First-principles data

trigonal InGa6AlN8 in P3m1, #156, neutral vacant N site (Va_N) (site 7 of 8), 48-atom cell, from the pure elements by r2SCAN -> energy of formation 4.13 eV
trigonal Au4Ga3Sn3 in P3m1, #156, neutral vacant Au site (Va_Au) (site 1 of 4), 40-atom cell, from the pure elements by r2SCAN (remark: doubtful) -> energy of formation 0.54 eV
triclinic KCr3O8 in P-1, #2, neutral vacant O site (Va_O) (site 1 of 3), 36-atom cell, from the pure elements by HSE06 -> energy of formation 3.05 eV
hexagonal SrCaPd4In2 in P-6m2, #187, neutral Ca-on-Sr antisite defect (Ca_Sr), 32-atom cell, from the pure elements by PBEsol -> energy of formation -0.05 eV
trigonal Hf3TaSe8 in P-3m1, #164, neutral O interstitial (O_i), 36-atom cell, from the pure elements by r2SCAN (remark: doubtful: it includes the strain energy of another functional's geometry) -> energy of formation -1.41 eV
hexagonal ScAuGa in P-6m2, #187, neutral vacant Sc site (Va_Sc) (site 1 of 2), 36-atom cell, from the pure elements by SevenNet-0 (machine-learned potential) -> energy of formation 1.92 eV
tetragonal MgAg2GeTe4 in I-42m, #121, neutral Mg-on-Ag antisite defect (Mg_Ag), 32-atom cell, from the pure elements by rev-vdW-DF2 (remark: doubtful: it includes the strain energy of another functional's geometry) -> energy of formation -1.30 eV
monoclinic KLiMgO2 in C2/m, #12, neutral vacant O site (Va_O) (5-fold site), 30-atom cell, from the pure elements by HSE06 (remark: doubtful: it includes the strain energy of another functional's geometry) -> energy of formation 6.55 eV
monoclinic Ge7S2Se2Te3 in Cm, #8, neutral vacant Se site (Va_Se) (site 1 of 2), 56-atom cell, from the pure elements by HSE06 (remark: doubtful: it includes the strain energy of another functional's geometry) -> energy of formation 2.17 eV
monoclinic TaSn2S4Se2 in C2/m, #12, neutral Se self-interstitial (Se_i), 27-atom cell, from the pure elements by r2SCAN+D3(BJ) -> energy of formation 1.47 eV
hexagonal YAu2Al3 in P6/mmm, #191, neutral Au self-interstitial (Au_i), 54-atom cell, from the pure elements by HSE06 (remark: doubtful: it includes the strain energy of another functional's geometry) -> energy of formation 0.01 eV
orthorhombic Co13Ni3 in Amm2, #38, neutral Co-on-Ni antisite defect (Co_Ni) (next to 9 Co and 3 Ni), 32-atom cell, Ni-rich by PBEsol -> energy of formation 0.01 eV
rhombohedral Sc4Pt2AgCu in R-3m, #166, neutral Ag-on-Cu antisite defect (Ag_Cu), 32-atom cell, from the pure elements by HSE06 (remark: doubtful: it includes the strain energy of another functional's geometry) -> energy of formation 0.18 eV
monoclinic Ge5Si2C in Pm, #6, neutral F interstitial (F_i), 32-atom cell, from the pure elements by HSE06 (remark: doubtful: it includes the strain energy of another functional's geometry) -> energy of formation -1.50 eV
rhombohedral MnCo2Al4 in R-3m, #166, neutral Co-on-Mn antisite defect (Co_Mn), 42-atom cell, from the pure elements by PBEsol -> energy of formation -0.38 eV
rhombohedral Ti4WAl2C3 in R3m, #160, neutral vacant Ti site (Va_Ti) (site 3 of 4), 40-atom cell, from the pure elements by HSE06 (remark: doubtful: it includes the strain energy of another functional's geometry) -> energy of formation 6.13 eV
Ta3WS7Se in Cm, neutral Ta vacancy (site 3 of 3), 36-atom cell, from the pure elements by rev-vdW-DF2 (remark: doubtful: it includes the strain energy of another functional's geometry) -> energy of formation 5.71 eV
orthorhombic Si2GeSn in Pmm2, #25, neutral vacant Ge site (Va_Ge) (next to 4 Si), 32-atom cell, from the pure elements by vdW-DF3-opt2 (remark: doubtful: it includes the strain energy of another functional's geometry) -> energy of formation 2.61 eV
trigonal KAgRuF6 in P312, #149, neutral H interstitial (H_i), 27-atom cell, from the pure elements by r2SCAN -> energy of formation -0.10 eV
Engel's salt (KMgH9C2O10), neutral vacant H site (Va_H) (site 1 of 5), 46-atom cell, from the pure elements by optB88-vdW -> energy of formation 2.59 eV
In2NP in Pmm2, neutral In vacancy (next to 4 P), 24-atom cell, from the pure elements by PBEsol -> energy of formation 1.78 eV
tetragonal MgLa2Ni4Ge3 in P-4m2, #115, neutral Ni-on-La antisite defect (Ni_La), 30-atom cell, from the pure elements by BEEF-vdW (remark: doubtful: it includes the strain energy of another functional's geometry) -> energy of formation 3.52 eV
Hf4SnS7Se3 in P3m1, neutral Hf vacancy (site 4 of 4), 45-atom cell, from the pure elements by rVV10 -> energy of formation 6.95 eV
Ba6PtAu2Zn in R3, neutral Ba vacancy (site 1 of 2), 30-atom cell, from the pure elements by vdW-DF2 (remark: doubtful: it includes the strain energy of another functional's geometry) -> energy of formation 1.32 eV